DFT results

surface reaction Al(CH3)3(ads) + MoO2I2(ads) → Al(CH3)3I(ads) + MoO2I(ads) on Mo(110); r2SCAN+rVV10//rev-vdW-DF2 (remark: this method puts whole depositions too far uphill; an adsorbate has partly split; a pose with a barely broken bond is lower; a bond is so stretched that an adsorbate may be little more than its pieces); energy of reaction with all species adsorbed separately 1.06 eV
HF adsorbed on Ru/Si-terminated CsCl-type RuSi(110); r2SCAN+rVV10//rev-vdW-DF2 (remark: the same calculation in rev-vdW-DF2 missed its lab check); E_ads (negative if bound) -0.21 eV
α-quartz SiO2 [P3221], As on Si's site next to B on Si's site, charge +1, spin 1/2, about C1 symmetry, nucleus: O with 1 B at 1.45 Å and 1 Si at 1.65 Å, 2.2 Å from the atom with the most spin; HSE06 hybrid DFT (remark: HSE06, which gave the structure, may spread the hole too far); atomic p spin population ρ_p (PAW sphere) 0.328 electrons
Cu [Fm-3m], randomly placed interstitial C atoms, 2.9 per 100 lattice sites, atoms at rest, averaged over directions; r2SCAN + Kubo-Greenwood on PBEsol geometries (remark: not checked against measurements); residual resistivity ρ_0 21.8 uOhm cm; residual resistivity per unit defect concentration 7.6 μΩ cm per % of sites
the aqueous cleavage of the Ga-As bond of GaCl2(H2O)-AsH2 (a cluster model of GaAs) by acid hydrolysis with H3O⁺, 3 further explicit waters, etchant at 1 mol/L, hydrolysis; ωB97M-V/SMD//B3LYP-D4 (remark: this method missed its lab check; includes the metal's uptake of water; the metal may hold too few waters); reactant-complex free energy at 25 °C, referenced to the free reactants 27.1 kJ mol⁻¹; ΔG(TS1) vs. separated reactants (H transfer, 25 °C) 66.6 kJ mol⁻¹; G_rel of the intermediate (bond retained, no new ligand but H₂O on the metal, T = 25 °C, isolated reactants as zero) 32.1 kJ mol⁻¹; Gibbs free energy of the product complex relative to the separated reactants at 25 °C 19.0 kJ mol⁻¹
Al [Fm-3m, No. 225], free-standing 2.11 nm diameter [100] nanowire, 88-atom repeat unit; RPBE on rescaled r2SCAN geometries (remark: not checked against measurements); energy ΔE above the bulk crystalline phase (T = 0 K) 0.182 eV/atom; surface excess energy based on nominal area at 0 K 0.93 J m⁻²
an O vacancy in a stack of amorphous ZrO2 between TiN(001) electrodes, 9.4 Å from the electrode's outer plane at interface 2, in the amorphous ZrO2, at a site bonded to 4 Zr, 8.6×10¹³ per cm²; LAK (remark: one site in one model; includes a wider rearrangement of the stack; not checked against measurements); defect formation energy for electrons exchanged with the electrode Fermi level, with respect to O2 molecules 5.77 eV; oxygen scavenging energy of this site, with the O ending as an interstitial in the electrode interior (negative = favorable) 7.73 eV; energy to transfer this site's O onto an already vacant N site of the electrode (negative if energetically favourable) 1.28 eV; reaction energy for moving this site's oxygen atom to the nearer interface (negative = exothermic) 0.78 eV
substrate-free MoS2 monolayer with sulfur vacancies on 1/16 of its top-face S sites and adsorbed ClF3, coverage 0.72 per nm², reacted: split into F2Cl (unbound) and F (on Mo), 1 Cl-F bond opened; ωB97M-V//r2SCAN+rVV10 (remark: not checked against measurements; other products may be lower); energy of reactive adsorption from the gas phase, negative for exothermic adsorption -4.24 eV